DFT results

Sc5SeS5 (C2/m, No. 12)
functional: DFT (r2SCAN)
real part of the dielectric function at 633 nm: 0.26
imaginary part of the dielectric function at 633 nm: 1.6

Zr5HgIn4 (P4/mmm, No. 123)
functional: DFT (r2SCAN)
real part of the dielectric function at 633 nm: 3.2
imaginary part of the dielectric function at 633 nm: 16